Ta$_{4}$Si$_{3}$ (space group I$\bar{4}$3d, #220), (100) slab; r²SCAN; specific surface energy 1.92 J/m2
BaAg$_{2}$Se$_{2}$ (space group I4$_{1}$/amd, #141), (105) slab; r²SCAN (remark: perhaps lowered by a distortion); specific surface energy 0.36 J/m2
BeAl2O4 (space group Pnma), (211) surface; r²SCAN (remark: may be polar); specific surface energy 2.29 J/m2
Mg$_{3}$Sb$_{2}$ (space group P4$_{2}$/nmc, #137), (100) slab; r²SCAN; specific surface energy 0.48 J/m2